With hybrid DFT (HSE06), we obtain for Mg2SiSe4 in Pnma a calculated bandgap of 3.06 eV.
With r2SCAN+U, we obtain for calcium manganese tin oxide (CaMnSnO4) in Pmc2_1 a formation enthalpy of -2.39 eV per atom.
With r2SCANh, we obtain for gallium aluminum oxide (Ga2Al4O9) in C2/m (remark: without LO-TO splitting) a highest optical phonon frequency at Γ of 839 cm^-1.
Calculations on LaZnSn in P63/mmc with r2SCAN, intrinsic part, bands filled at 300 K yield a collinear spin Hall conductivity from r2SCAN with spins parallel to the spin current of 4 ħ/e S/cm and a σSH (r2SCAN) of -13 ħ/e S/cm.
Calculations on nickel palladium germanide (Ni7PdGe8) in P-1 with DFT (r2SCAN) yield a compression modulus of 147 GPa.
With DFT (r2SCAN), we obtain for Hf2MoPd intermetallic in P4/mmm an average volume per atom of 18.1 Å³/atom.
With DFT (r2SCAN), we obtain for Ba2Sr2CaTi5O15 in Pm a magnetic moment of 0.00 Bohr magnetons per atom.
Calculations on the (10-13) surface of Sr3(BO3)P in P63/mmc with DFT (r2SCAN) (remark: may be polar) yield a specific surface energy of 0.92 J/m^2.
Calculations on TaMo8 intermetallic in I4/mmm with DFT (r2SCAN) yield a formation enthalpy of -0.06 eV per atom.
With r2SCAN+U, we obtain for CuPO3F in P-1 a formation enthalpy of -2.06 eV per atom.
With hybrid DFT (HSE06), we obtain for Cu2MgSiTeSe3 in Cm a calculated Eg^dir of 1.79 eV.
With PBEsol with the coupling to phonons, we obtain for ZrCu2Zn intermetallic in Fm-3m a Sommerfeld constant γ of 4.06 mJ/(mol K²).
Calculations on niobium vanadium boride (Nb2VB6) in P6/mmm with phonons alone in PBEsol, at 300 K yield a 300 K mean free path of conduction electrons of 7.9 nm.
With DFT (r2SCAN), we obtain for anti-ThCr2Si2-type La2BiO2 a magnetic moment of 0.00 Bohr magnetons per atom.
With hybrid DFT (HSE06), we obtain for potassium technetium bromide (K2TcBr6) in Fm-3m a calculated bandgap of 2.50 eV.
Calculations on the (001) surface of TaWMo intermetallic in Fmm2 with DFT (r2SCAN) yield a specific surface energy of 3.03 J/m^2.
With hybrid DFT (HSE06), we obtain for Ba8Bi4O3 in I4/mmm a calculated bandgap of 0.00 eV.
With PBE0, of the electrons alone, at long wavelengths, we obtain for lutetium gallium oxide (LuGaO3) in P6_3cm a birefringence of 0.004 and a refr. index of 1.928.
With DFT (r2SCAN), we obtain for nickel antimonide (NiSb2) in Pnnm a G-modulus of 49 GPa and an elastic modulus of 125 GPa.
With DFT (r2SCAN), we obtain for scandium zirconium telluride (ScZr4Te8) in R-3m a compression modulus of 44 GPa.
Calculations on magnesium aluminum chromium oxide (MgAlCrO4) in Imma with r2SCAN+U yield a formation enthalpy of -2.98 eV per atom.
Calculations on silver zinc indium telluride (AgZnInTe3) in Cm with self-consistent phonons (a learned potential corrected by r2SCAN+rVV10, on DFT's structure as the potential relaxed it when warm) yield a temperature above which the structure is dynamically stable by SCPH with a machine-learning potential corrected to r2SCAN of 0.0 K, an anharmonicity score at room temperature for classical nuclei from SCPH with an r²SCAN-corrected ML potential of 0.28, a SCPH static frequency of the lowest cell-doubling phonon at room temperature with an r2SCAN-corrected MLIP of 23 cm^-1, a static frequency of the lowest Γ-point optical phonon at room temperature from SCPH with an r2SCAN-corrected potential of 29 cm^-1, a lowest optical ω_static(Γ), if polar (SCPH, 300 K, r2SCAN-corrected MLP) of 29 cm^-1 and a lowest static phonon frequency in the supercell at room temperature (SCPH, r2SCAN-corrected potential) of 21 cm^-1.
With DFT (r2SCAN), we obtain for hafnium germanide (Hf3Ge) in P4_2/n a G-modulus of 69 GPa and an elastic modulus of 175 GPa.
Calculations on the (201) surface of hafnium titanium nitride (HfTi4N4) in C2/m with DFT (r2SCAN) yield an electron work function of 3.05 eV.